Simulation summary

DFT (r2SCAN) predicts that S5 Sc6 Si1 in C2/m, monoclinic has a theoretical density of 3.48 g/cm³, a ΔE vs. competing phases of 3 meV atom⁻¹, a cohesion energy of 5.55 eV per atom and a N(E_F) of 0.42 per eV per atom.
DFT (r2SCAN) gives Co3P in I-4 a theoretical density of 8.11 g/cm³, a ΔE vs. competing phases of 84 meV atom⁻¹, a cohesion energy of 4.65 eV per atom and a N(E_F) of 0.56 per eV per atom.
r2SCAN+U predicts that LaCrO4Cl in P21/c has a theoretical density of 4.08 g/cm³ and a ΔE vs. competing phases of 14 meV atom⁻¹.
DFT (r2SCAN) predicts that Ni3 Se8 in R-3, rhombohedral has a theoretical density of 6.30 g/cm³, a ΔE vs. competing phases of 31 meV atom⁻¹, a cohesion energy of 3.34 eV per atom and a N(E_F) of 0.38 per eV per atom.